{"formula": "Sr4NiPtZn2N2", "sg": "I4/mmm", "xc": "PBEsol+DMFT", "largest lasting moment of a d shell in the paramagnet [μB]": 0.036, "largest instantaneous moment of a d shell [μB]": 0.714, "mass enhancement of the quasiparticles": 1.008}
{"formula": "InB3N4", "sg": "P-43m", "xc": "HSE06+BSE", "binding energy of the lowest direct exciton [eV]": 0.281, "refractive index at 589 nm with excitons": 2.393}
{"formula": "Hf2ZrPtSe7Te", "sg": "Pm", "xc": "DFT-LDA", "remark": "doubtful: it includes the strain energy of another functional's geometry", "formation energy [eV/atom]": -0.98}
{"formula": "Eu2BiSb2", "sg": "Immm", "xc": "AM05+U", "density of states within about 0.2 eV of the Fermi level [states/eV per atom]": 0.453, "spin polarisation near the Fermi level [%]": 5.79, "largest spin moment on one atom [μB]": 6.752}
{"formula": "CdSc4C2S", "sg": "P-6m2", "xc": "optPBE-vdW", "remark": "doubtful: it includes the strain energy of another functional's geometry", "formation energy [eV/atom]": -0.99}
{"formula": "TaNbV2C3", "sg": "R3m", "xc": "r2SCAN meta-GGA", "density [g/cm³]": 8.778, "mean distance to the nearest neighbour [Å]": 2.096, "lattice constant a [Å]": 3.023, "lattice constant c [Å]": 29.53, "mean distance from the V site to its first shell of neighbours [Å]": 2.072}
{"formula": "NbPt3S8", "sg": "P-3m1", "xc": "HSE06 hybrid DFT", "density of states within about 0.4 eV of the Fermi level [states/eV per atom]": 0.271}
{"formula": "Cs2Ca2SbBi", "sg": "P4mm", "xc": "rev-vdW-DF2", "formation energy [eV/atom]": -0.83}
{"formula": "rhombohedral bismuth ferrite", "sg": "R3c", "case": "under uniaxial strain of -0.5% in the [0001] direction", "xc": "r2SCAN meta-GGA", "largest spin moment on one atom [μB]": 3.880, "measured": "unstrained BiFeO3 (R3c): ordered moment = 3.75 μB (for Fe)"}
{"formula": "ordered CdS0.75Se0.25", "sg": "Pmm2", "xc": "SOGGA", "remark": "doubtful: the k-mesh, or the interpolation on it, may be too coarse", "mean electronic relative permittivity": 6.973}
{"formula": "CdHfN2", "sg": "P3m1", "xc": "SevenNet-0 (machine-learned potential)", "elastic constant C44 [GPa]": 27.40, "Poisson's ratio (Hill average)": 0.350, "longitudinal speed of sound in a polycrystal [km/s]": 4.685, "transverse speed of sound in a polycrystal [km/s]": 2.248, "elastic Debye temperature [K]": 313.6}
{"formula": "Rb2TlInO4", "sg": "P2/m", "case": "+2% biaxial strain in the (010) plane", "xc": "r2SCAN meta-GGA", "lattice constant a [Å]": 6.040, "lattice constant b [Å]": 3.362, "lattice constant c [Å]": 6.832, "density [g/cm³]": 6.939, "mean distance to the nearest neighbour [Å]": 2.418, "shortest distance from In to its first shell of neighbours [Å]": 2.240}
{"formula": "Ca3CuSn2", "sg": "P4/mmm", "xc": "BEEF-vdW", "volume [Å³/atom]": 27.2}
{"formula": "BaPbI", "sg": "R-3m", "case": "+1% uniaxial strain along [11-20]", "xc": "HSEsol", "calculated band gap [eV]": 0.00}
{"formula": "ordered In0.5Al0.5P0.5Sb0.5", "sg": "Pmm2", "case": "biaxial ε∥ = -1%, (001) plane", "xc": "r2SCAN meta-GGA", "energy relative to the unstrained cell [meV/atom]": 1.646, "mean in-plane stress, positive in tension [GPa]": -0.963}
{"formula": "disodium cyanamide (Na2CN2)", "sg": "C2/m", "xc": "GAM", "calculated smallest direct gap [eV]": 3.075}
{"formula": "RhCuTe4", "sg": "P2/m", "case": "under uniaxial strain of +0.8% in the [100] direction", "xc": "HSEsol", "volume [Å³/atom]": 24.4}
{"formula": "Al3PAsSb", "sg": "P3m1", "xc": "DFT (PBEsol)", "volume [Å³/atom]": 24.0}
{"formula": "CsBaCO3F", "sg": "P-6m2", "xc": "DFT-LDA", "remark": "doubtful", "hole mass (harmonic mean over directions) [m_e]": 4.489}
{"formula": "MoAl", "sg": "P4/mmm", "xc": "HSE06 hybrid DFT", "density of states within about 0.2 eV of the Fermi level [states/eV per atom]": 0.491, "mean Fermi velocity [10⁵ m/s]": 8.253}
{"formula": "ordered Ba0.75Ca0.25Si2", "sg": "R32", "xc": "HISS", "hole mass (harmonic mean over directions) [m_e]": 0.261, "shear modulus (Hill average) [GPa]": 41.34, "Young's modulus (Hill average) [GPa]": 101.8, "highest zone-centre vibration of the computed cell [cm⁻¹]": 419.7, "energy of mixing from BaSi2 and CaSi2 in the P4332 structure [meV/atom]": 2.734, "Poisson's ratio (Hill average)": 0.231}
{"formula": "BaAuZn2", "sg": "R3m", "xc": "HSE06 hybrid DFT", "calculated band gap [eV]": 0.00}
{"formula": "MgScAu2", "sg": "P6_3/mmc", "xc": "PBEsol+SOC", "calculated band gap [eV]": 0.00}
{"formula": "YAg2Si2", "sg": "I4/mmm", "xc": "BEEF-vdW", "lowest optical phonon at the zone centre (negative if imaginary) [cm⁻¹]": 86.39}
{"formula": "hcp aluminum", "case": "uniaxial strain ∥ [0001]: +1.6%, transverse dimensions constant", "xc": "MS2", "remark": "doubtful", "energy relative to the unstrained cell [meV/atom]": 1.941}
{"formula": "In2Ga5Sb7", "sg": "R3m", "xc": "r2SCAN meta-GGA", "bulk modulus [GPa]": 49}
{"formula": "TaTi3Si2Ge2", "sg": "Pm", "xc": "DFT (PBEsol)", "formation energy [eV/atom]": -0.64}
{"formula": "Sc3Zn2Cd", "sg": "P4/mmm", "xc": "DFT (PBEsol)", "volume [Å³/atom]": 19.0}
{"formula": "Co2RhNi3Mg6", "sg": "Immm", "case": "biaxial ε∥ = +2%, (001) plane", "xc": "r2SCAN meta-GGA", "lowest optical phonon at the zone centre (negative if imaginary) [cm⁻¹]": 78.80}
{"formula": "YZrZnCd", "sg": "I4/mmm", "xc": "DFT (PBEsol)", "longitudinal speed of sound in a polycrystal [km/s]": 4.238, "transverse speed of sound in a polycrystal [km/s]": 2.099, "elastic Debye temperature [K]": 252.8}
{"formula": "RuAg3", "sg": "P-6m2", "xc": "DFT (PBEsol)", "calculated band gap [eV]": 0.00}
{"formula": "WTi2Al", "sg": "P4_2/mmc", "xc": "EAM (force field)", "remark": "without LO-TO splitting", "highest zone-center phonon frequency [cm-1]": 411}